Simulation summary

- TiTa₂C₃ (P3̄m1, No. 164): rev-vdW-DF2 density of states within about 0.2 eV of the Fermi level 0.304 states/eV per atom